{"compound": "Fe2GeO5", "space_group": "Cmcm, no. 63", "method": "PBEsol", "remark": "without LO-TO splitting", "highest Γ-point phonon frequency [cm⁻¹]": 748}
{"compound": "(001) Ta2Mn surface", "space_group": "I4/mmm, no. 139", "system": "4.8-Å-thick slab", "method": "MS-B86bl", "remark": "doubtful: it includes the strain energy of another functional's geometry", "surface energy γ [J m⁻²]": 3.17}
{"compound": "(11-20) SrPdSb surface", "space_group": "P-6m2, no. 187", "system": "9.1-Å-thick slab", "method": "r2SCAN", "electron work function [eV]": 3.89}
{"compound": "(100) Rh4CoNi5 surface", "space_group": "C2/m, no. 12", "system": "6.4-Å-thick slab", "method": "r2SCAN", "net spin moment [Bohr magnetons per atom]": 1.14}